Calculated properties

According to r2SCAN, an O atom (bonded to 1 In, 1 Ga and 2 Zn; 2.92 Å from the defect) at an O vacancy holding one H (charge -1; as H on metal; the missing O was bonded to 3 In and 1 Zn; nearest metals In at 1.7 Å, Zn at 2.0 Å, In at 2.5 Å, In at 2.7 Å and In at 2.8 Å) in a-InGaZnO<sub>4</sub> at a low density of 5.53 g/cm³ (remark: such values missed their lab check; a learned potential made the glass; it may ionize in a larger cell; metals trap two of the electrons, and in HSE06 such forms are almost never as stable as charge +1) has a quadrupole coupling C_Q of ¹⁷O of -3.35 MHz and a field-gradient asymmetry η of 0.25.